Calculated properties

Compound; System; Method; Remark; Result
an adlayer of N(CH3)2 on Mo(110); 1.12 nm² cell; RPBE//rev-vdW-DF2; "the surface itself rearranges; a forced packing, past saturation"; Ē_f per adsorbate (θ = 7.1 nm⁻², zero of energy: CH4(g), NH3(g), H2(g)) 3.75 eV
atomic H overlayer on the Si-terminated (112) plane of WSi2 with tetragonal crystal structure; 1.24 nm² cell; RPBE//rev-vdW-DF2; "not checked against measurements; the surface itself rearranges; may be far too high, as forms that rebuild the surface were set aside"; average formation energy per adsorbate with respect to H2 gas, 23.3 adsorbates/nm² 0.07 eV
Rh(211) with an adlayer of C atoms; 1.07 nm² cell; rev-vdW-DF2; -; "E_f per adsorbate at 0.9 nm⁻² (average, referenced to CH4(g) and H2(g)) 0.93 eV; E_f per adsorbate at 3.7 nm⁻² (average, referenced to CH4(g) and H2(g)) 1.16 eV"
NH adsorbate layer on the mixed Mo–N termination of β-Mo2N(001); 1.08 nm² cell; r2SCAN+rVV10//rev-vdW-DF2; "not checked against measurements; the surface itself rearranges"; "E_f per adsorbate at 9.3 nm⁻² (average, referenced to NH3(g) and H2(g)) -0.08 eV; E_f per adsorbate at 11.1 nm⁻² (average, referenced to NH3(g) and H2(g)) 0.07 eV"